DFT results

Crystal; Method; Energy above the strain-free binary end members [meV per cation]
C impurity in Al₃₂Ga₁₆N₄₈ strained by −1%; HSE (32% exact exchange); 25